[rev-vdW-DF2] the reaction Al(CH3O)(CH3)* → Al(CH3)* + CH3O* on Al-terminated D023-ZrAl3(110): Al-O bond length in the transition state (breaking bond) = 2.08 Å, transition-state imaginary-mode wavenumber with immobile slab atoms, sign dropped = 77 cm-1, transition-state net Bader charge of the adsorbate = -0.71 e, ΔZPE‡ (forward) = -0.01 eV
[rev-vdW-DF2] reaction Al(hfac)I2* → AlI2* + hfac* on Al/Cu-terminated η2-CuAl(001) (axes b < c < a), hfac: hexafluoroacetylacetonate (remark: DFT didn't follow the whole path): Al-O bond length in the transition state (breaking bond) = 3.98 Å, transition-state imaginary-mode wavenumber with immobile slab atoms, sign dropped = 8 cm-1, transition-state net Bader charge of the adsorbate = -2.30 e, ΔZPE‡ (forward) = -0.02 eV